In-Ga-Zn oxide (amorphous, 4:1:1 metal atomic ratio), O atom (neighbours In at 2.10 Å (which has 5 O), In at 2.15 Å (5 O), In at 2.18 Å (4 O); 2.34 Å from the defect) at an O vacancy with one H 3.6 Å away (charge -1; as H on metal; the missing O was bonded to 2 In, 1 Ga and 1 Zn; the metals nearest to the vacant site are Zn at 1.8 Å, In at 1.8 Å, Zn at 2.5 Å, In at 2.7 Å and In at 3.5 Å)
functional: HSE06 on r²SCAN geometries
remark: such values missed their lab check; a learned potential made the glass; it may ionize in a larger cell; metals trap two of the electrons, and in HSE06 such forms are almost never as stable as charge +1
C_Q (e²qQ/h) of ¹⁷O: 6.16 MHz
quadrupolar asymmetry parameter ηQ: 0.20

hydroxylated monoclinic HfO2(-111), with 2.3 terminal OH and 2.3 bridging OH per nm², C atom (in C3H8AlO2; bonded to H, O and 2 C) of the adsorbed product of the step O-AlMe(OiPr)* + H2O → O-Al(OH)(OiPr)* + CH4 (earlier: AlMe2(OiPr) monomer binds at O-H and loses Me as CH4), coverage 0.76 per nm²
functional: HSE06 ΔSCF on r²SCAN+rVV10 geometries
remark: its lab check passed, but had no case like this; the product may have lower forms
C 1s binding energy (referenced to the vacuum level of the adsorbate-free surface, calibrated to one measured line): 291.66 eV

the reaction Al(CH3CH(CH2)CH3)3Cl* + NiCl* → Al(CH3CH(CH2)CH3)2Cl* + Ni(CH3CH(CH2)CH3)Cl* on Al-terminated NiAl(100)
functional: rev-vdW-DF2
remark: this method missed its lab check
activation barrier from reactants adsorbed at infinite separation: 0.74 eV

alpha-Al2O3 (R-3c), Si on Al's site next to interstitial H, net spin 0 μB at charge 0 and 1 μB at charge -1
functional: HSE06 hybrid DFT
remark: such values missed their lab check
luminescence band width at 0 K for capture of a hole by the defect with charge -1: 0.83 eV

wurtzite ZnO (P63mc), Cu on Zn's site next to Mg on Zn's site, charge +1, spin 1, about C1 symmetry, nucleus: O with 1 Cu at 1.90 Å and 3 Zn at 2.04 to 2.05 Å, 1.9 Å from the atom with the most spin
functional: r²SCAN on HSE06 geometries
remark: in a test radical the isotropic part was over 25% off the all-electron value
¹⁷O isotropic hyperfine coupling constant: -25.1 MHz
¹⁷O dipolar hyperfine coupling T (A∥ = a_iso + 2T): -16.0 MHz

near-interface H_i at the GaAs(001)/pseudomorphic In0.5Ga0.5P interface, 5.3 Å into In0.5Ga0.5P from interface 1, charge +1 configuration bonded to 1 P, charge -1 configuration bonded to 1 Ga
functional: HISS
remark: one site in one model; its depth differs with its charge; the same calculation in HSE06 missed its lab check
defect effective U parameter centered on charge state 0: -0.78 eV

CH3C(CH)CH3 on aluminum-terminated D0₂₃-structured ZrAl3(110)
functional: rev-vdW-DF2
net Bader charge of the adsorbate: -0.94 e
Δφ on adsorption at 1.47 nm² per adsorbate: -0.47 eV
highest harmonic vibrational frequency of the adsorbate: 3027 cm-1

WO3 (P2_1/c, no. 14), W-site Re, each chemical potential set to the energy per atom of the pure element
functional: HSE06 hybrid DFT
remark: not converged with the cell's size; a lower state may be missing; a hybrid suits this metal reservoir poorly; not checked against measurements
formation energy in the 0 charge state with the Fermi level at the valence band maximum: 2.86 eV

perovskite LaLuO3, (111) film at +2% biaxial strain, space group P21/c
functional: r²SCAN+rVV10
remark: not checked against measurements; 4f levels left out
fractional contribution of oxygen to the valence band edge: 0.88
fractional contribution of lutetium to the valence band edge: 0.07
fractional contribution of lanthanum to the valence band edge: 0.05
relative contribution of La orbitals to the CB edge: 0.72
relative contribution of Lu orbitals to the CB edge: 0.26

near-interface H interstitial in HfSiO4/Si(001), 0.6 Å into the Si from interface 1, the upper (001) face of Si against HfSiO4, bonded to 1 O at charge +1, bonded to 2 Hf at charge -1
functional: HSE06 hybrid DFT
remark: one site in one model; one charge is only metastable; its depth differs with its charge; this method missed its lab check; includes rebonding
vertical (Franck–Condon) transition level from charge state 0 to +1, above EV of Si: 0.04 eV
lattice relaxation energy following the vertical 0 → +1 transition: 1.90 eV
mass-weighted displacement ΔQ between charge states +1 and 0: 7.3 amu^½ Å

reaction SiH3N(CH3)2* → N(CH3)2* + SiH3* on Co/Si-terminated CoSi(100) precovered with 0.6 iPr-dad per nm², 1.56 nm² cell, iPr-dad: 1,4-diisopropyl-1,4-diazabutadiene
functional: harmonic transition-state theory on RPBE//rev-vdW-DF2
remark: it may split as it lands; only an estimate, as no saddle converged; may be too fast, as any rise to the separated fragments isn't counted
base-10 logarithm of the forward reaction rate constant in s⁻¹ at 200 °C: 6.9
base-10 logarithm of the forward reaction rate constant in s⁻¹ at 300 °C: 8.0
base-10 logarithm of the forward reaction rate constant in s⁻¹ at 400 °C: 8.9

β-Si3N4(0001) with 6.0 NH2 and 6.0 NH per nm², band of the N-H stretch of hydrogen-bonded NH2 bonded to Hf and Si (one mode per cell) at the reacting site before the step N-HfCl(NH2)2* + NH3 → N-Hf(NH2)3* + HCl (earlier: HfCl4 binds at N-H and loses Cl as HCl, then NH3 replaces the grafted group's Cl with NH2, releasing HCl (twice)), 1.5 nm² cell
functional: DFT (PBEsol)
remark: not checked against measurements
IR intensity per cell with the field normal to the surface: 17 km/mol

zincblende GaP (F-43m, no. 216), Ga-site Cr, net charge: -1, number of unpaired electrons: 4
functional: DFT (PBEsol)
remark: rough, as its electronic state depends on the k-points; sensitive to a small gap between the defect's levels
Cr self-force constant along the softest principal axis: 9.9 eV/Å²
on-site IFC of Cr (intermediate axis): 9.9 eV/Å²
largest eigenvalue of the on-site force-constant matrix of Cr: 12.0 eV/Å²

In-Ga-Zn oxide (amorphous, 3:2:1 metal atomic ratio), In atom (bonded to 5 O; 3.00 Å from the defect) at interstitial H (charge -1; as H on metal; nearest metals Ga at 1.6 Å, Ga at 2.9 Å, In at 3.0 Å, Zn at 3.5 Å and Ga at 3.5 Å)
functional: r2SCAN meta-GGA
remark: such values missed their lab check, which had only other elements; a learned potential made the glass; usually not the lowest form at this charge; the sign means little, as η is near 1
¹¹⁵In quadrupole coupling C_Q (eQV_zz/h): -209 MHz
quadrupolar asymmetry parameter ηQ: 0.95

the reaction CH3CH(CH3)NCHCHNC(CH3)CH3* → CH3C(CH3)NCHCH* + CH3CH(CH3)N* on Al-terminated Ni2Al3(10-11)
functional: optB88-vdW//rev-vdW-DF2
remark: the same calculation in rev-vdW-DF2 missed its lab check
forward activation barrier from the adsorbed reactant: 1.10 eV

amorphous HfAl2O5, reaction Hf-O + H2 → Hf-H + H-O of one molecule with one Hf-O bond, at one 2.11 Å bond picked as typical, with the attacked Hf bonded to 7 O, and the leaving O to 2 Al and 1 Hf at angles of 100° and 101° to the bond
functional: r²SCAN+rVV10
remark: not checked against measurements; a learned potential made the glass; other bonds change too; the search is unsure in glasses with a metal
initial-state energy (molecule next to the bond) referenced to the free gas and the bare glass: 0.91 eV

ordered Ga0.75Al0.25P (P-43m, no. 215), Ga-site Au, alloy with ordered site occupancies
functional: r²SCAN with HSE06 band edges
remark: such peaks were too low in GaN
vertical emission energy for radiative hole capture by the -2 state: 1.10 eV

hydroxylated β-Ga2O3(010), with 5.8 terminal OH and 5.8 bridging OH per nm², N atom (in H3N2; bonded to 2 H and N; accepting an H bond from O, donating an H bond to O) of the adsorbed product of the step OH* + N2H4 → NHNH2* + H2O, coverage 0.73 per nm²
functional: r²SCAN ΔSCF on r²SCAN+rVV10 geometries
remark: not checked against measurements; the product may have lower forms
N 1s CLS vs. the N site with 2 H and one N as bonded neighbors in gas-phase N2H4: -1.25 eV
N 1s chemical shift in the initial-state approximation, referenced to nitrogen bonded to 2 H and one N in the free N2H4 molecule: 0.47 eV
N 1s BE shift due to final-state effects (ref. N bound to 2 H and N in N2H4 vapour): -1.72 eV

Ge(100)(2×1)-Br, one Br atop each dimer atom, etch step F(g) → F (on its neighbour Ge), with none of the surface's bonds parted (the first reaction of F• near the Ge-Ge back bond of (*Ge)2GeBr2; once the site has reacted with 1 Br2), 1.28 nm² slab cell
functional: r²SCAN+rVV10
remark: this method missed its lab check on barriers; a barrierless path may exist; another bond may react more easily; includes the strain of a crowded layer; one ligand starts as a bridge to another atom; semilocal DFT tends to lower or remove radicals' barriers; the etchant has already bound at the start; the saddle may be that of another motion
energy barrier from the start of the reaction path: 0.31 eV
transition-state energy relative to the separated reactants: -2.56 eV

•N≡Ga3 center near the SiO2 interface with polar GaN surfaces, 0.9 Å into the GaN from interface 2, the N face, (000-1), of GaN against SiO2, total charge 0, reaction: N-H → bare N + H on a nearby anion
functional: HSE06 hybrid DFT
remark: one path at one site in one model; the products have a lower arrangement; not checked against measurements
reverse energy barrier: 0.13 eV
reaction energy (negative = exothermic): 0.98 eV

diffusion of Ca along the Σ11 (113)[1-10] symmetric tilt GB in fcc Rh
functional: RPBE
remark: the same calculation in r2SCAN missed its lab check
relative energy of substitutional Ca, referenced to the most stable Ca state there: 0.09 eV
relative stability of the Ca_Rh–V_Rh pair (energy above the most stable Ca state there): 0.00 eV

aqueous oxidation of the Si-Si bond of SiH(OSiH3)2-SiH3 (a cluster model of silicon's native oxide) by peracetic acid with HF, 3 additional explicit water molecules, 1 M preassociated etchant, stepwise oxidation
functional: ωB97M-V/SMD//B3LYP-D4
remark: this method missed its lab check
Gibbs free energy of the reactant complex relative to the separated reactants at 25 °C: 30.9 kJ mol⁻¹
G(TS1) − ΣG(isolated reactants) at 25 °C (Si–O bond formation and 3 H transfers): 73.4 kJ mol⁻¹
relative Gibbs energy of the intermediate adduct (25 °C, separated reactants taken as zero): 66.7 kJ mol⁻¹
Gibbs energy at 25 °C of the second activated complex (formation of Si–O, scission of Si–Si and O–O, transfer of hydrogen) taking the separated reactants as zero: 94.6 kJ mol⁻¹
G(product complex) − G(separated reactants) at 25 °C: -532.8 kJ mol⁻¹

scandium and hydrogen co-doped monoclinic Hf0.5Zr0.5O2 (P21/c) with cation-site and anion-site dopant fractions of 6.25% and 3.12% respectively, fully relaxed Hf15Zr15Sc2O62H2 supercell, one special quasi-random structure
functional: r²SCAN+rVV10
remark: not checked against measurements
short lattice constant of the pseudocubic cell: 5.116 angstrom
bpc (apc ≤ bpc ≤ cpc): 5.189 angstrom
longest pseudocubic lattice constant: 5.283 angstrom

amorphous AlN, reaction Al-N + CH3OH → Al-OCH3 + H-N of one molecule with one Al-N bond, mean over 3 typical bonds
functional: r²SCAN on r²SCAN+rVV10 geometries
remark: the same calculation in r2SCAN+rVV10 missed its lab check on reaction energies; a learned potential made the glass; the search is unsure in glasses with a metal; many such bonds gave no path; at some sites the attacked bond doesn't fully break
reaction energy ΔE referenced to the isolated molecule and the bare glass, negative if favorable: 5.07 eV